* amorphous phase of InGaZnO4 (270 K/ps quench), In atom (bonded to 5 O; 3.58 Å from the defect) at interstitial H (charge +1; as a hydroxyl; nearest metals In at 2.7 Å, Zn at 2.8 Å, In at 2.8 Å, In at 3.1 Å and In at 3.1 Å): HSE06 on r2SCAN geometries (remark: such values missed their lab check, which had only other elements; a learned potential made the glass; includes a lasting rearrangement of the glass; the sign means little, as η is near 1) nuclear quadrupole interaction constant C_Q(¹¹⁵In) 289 MHz